First-principles data

* RbZnIn2Br5 (I4/mcm): r2SCAN+rVV10 electron effective mass in the ab plane 0.48 m₀, me*[001] 1.8 m₀
* C6H7ClN2O3 (P2_1/c): r2SCAN+rVV10 me* along b 6.6 m₀, electron effective mass along a direction 5° from [101] 15 m₀
* RbHoCdBr6 (P-31c): r2SCAN+rVV10 electron effective mass in the ab plane 0.62 m₀, me*[001] 4.2 m₀
* Mn5Si3O12 (I41/a): r2SCAN+U electron effective mass in the ab plane 9.8 m₀, me*[001] 21 m₀
* C2H10Br2N4OS2 (P2/c): r2SCAN+rVV10 electron effective mass me* at 3° from a 1.3 m₀, me* along b 9.1 m₀, electron effective mass at 3° from c* 13 m₀
* Cs4IrO5 (I4): r2SCAN meta-GGA electron effective mass in the ab plane 5.7 m₀, me*[001] 3.1 m₀
* MnP3O9 (P-1): r2SCAN+U effective mass of electrons in the [1−10] direction 1.7 m₀
* Ca2BiCrO6 (P2_1/m): r2SCAN+U effective electron mass at 12° to the c direction 0.62 m₀, effective mass of electrons at an angle of 12° to the normal of the (100) plane 0.78 m₀, me* along b 0.97 m₀
* Ag3NbI2F6 (C2/m): r2SCAN meta-GGA electron effective mass at 4° from c* 9.3 m₀, electron effective mass me* at 4° from a 29 m₀
* La6ReO12 (R-3): r2SCAN meta-GGA electron effective mass in the ab plane 17 m₀, me*[001] 12 m₀
* CaHgGa2Br8 (R-3): r2SCAN+rVV10 electron effective mass in the ab plane 1.7 m₀, me*[001] 6.0 m₀
* C14H18CuMo4N10O13 (P-1): r2SCAN+rVV10 me* along b 4.4 m₀
* CuGaAlO4 (P4_122): r2SCAN meta-GGA electron effective mass in the ab plane 11 m₀
* SrCaSn (Pnma): r2SCAN meta-GGA me* along b 0.12 m₀, me*[001] 0.63 m₀, electron m* (∥ a) 0.80 m₀
* Sr2La2MgTi3O12 (P1): r2SCAN meta-GGA electron effective mass along a direction 18° from [110] 0.61 m₀, electron effective mass along a direction 18° from [1−10] 0.85 m₀
* CoP4O12 (P2_1): r2SCAN+U me* along b 9.5 m₀